Computed values

We ran LAK on monoclinic Y₂ScGaAlN₅ (Cm) (remark: doubtful: it includes the strain energy of another functional's geometry) and found that its mixing energy relative to Y₂Sc₂AlN₅ and Y₂Ga₂AlN₅ in the Cm structure is 29.30 meV atom⁻¹.